Computed values

At the DD-PBE0 on HSE06 geometries level, a Li-for-Ga substitution paired with a Mn-for-Ga substitution in α-gallium mononitride (charge 0, spin 1, about Cs symmetry, nucleus: Mn with 4 N at 1.71 to 1.84 Å, part of the defect and with the most spin) (remark: transition-metal guests' couplings missed their lab check; the orbital term is left out, and may be large) shows a ⁵⁵Mn Fermi contact parameter of -81.7 MHz and a ⁵⁵Mn anisotropic hyperfine coupling b (A∥ = a + 2b) of -25.2 MHz.